Computed values

crystal  symmetry  system  theory  remark  substitution energy [eV]
Ta3MoS6Se2  #44  Nb_Ta (next to 4 S and 2 Se), 1 of 6 replaced  rVV10  -  -0.10
Mg9Si5  P63/m  Sn substituting for Mg (4-fold site), 1 in 18  LDA  doubtful: it includes the strain energy of another functional's geometry  1.06
Ga6NP3As2  Pm  Hg substituting for Ga (site 5 of 6), 1 in 12  LDA  doubtful: it includes the strain energy of another functional's geometry  1.21
tantalum boride (Ta3B4)  #71  Br_B (3-fold site), 1 of 20 replaced  HSE06  doubtful: it includes the strain energy of another functional's geometry  11.59
rutile SnO2  #136  Te_Sn, 1 of 8 replaced  PBEsol  -  2.72
MgLa2Ir3Ge4  C222  Ga substituting for Ge (site 1 of 3), 1 in 12  HSE06  -  0.19
barium palladium antimonide (BaPd6Sb4)  #187  Ge_Sb (9-fold site), 1 of 12 replaced  LDA  doubtful: it includes the strain energy of another functional's geometry  0.00
intermetallic Sc3Pd4Ag  #166  Cu_Pd (next to 3 Ag, 6 Pd and 5 Sc), 1 of 16 replaced  PBEsol  -  1.12
tetragonal zircon BiVO4  I41/amd  Cd substituting for V, 1 in 6  HSE06  doubtful: it includes the strain energy of another functional's geometry  10.97
indium bismuth oxide (InBiO4)  #13  Ga_In, 1 of 4 replaced  rev-vdW-DF2  doubtful: it includes the strain energy of another functional's geometry  -0.29
1T-HfTe2  -  Pt_Hf, 1 of 9 replaced  HSE06  doubtful: it includes the strain energy of another functional's geometry  2.31
rock-salt SnSe  -  Rh_Sn, 1 of 27 replaced  SevenNet-0 (machine-learned potential)  -  0.74
GaAlP2  C2  Pb substituting for Ga (site 3 of 3), 1 in 9  r2SCAN+rVV10  -  2.40
Al3GaSb3As  #160  Pb_Ga, 1 of 4 replaced  r2SCAN  -  1.24
InGaTe2  -  Ni substituting for In in a sheet, 1 in 9  PBEsol  doubtful  1.56
In4AlAs4Sb  #119  Ga_Al, 1 of 5 replaced  r2SCAN+D3(BJ)-ATM  doubtful: it includes the strain energy of another functional's geometry  0.39